First-principles data

r²SCAN predicts that monoclinic RuGaO3 (No. 13) has a volume of 10.1 Å³/atom.
r²SCAN predicts that monoclinic Cu2SrBa3Se4 (No. 11) has a heat of formation of -1.84 eV atom⁻¹.